Calculated properties

We ran HSE06 on Nb2PtNi3 (Pmm2) and found that its calculated band gap is 0.00 eV.
We ran LAK on HfTaSi2C4 (P3m1) and found that its calculated band gap is 0.00 eV.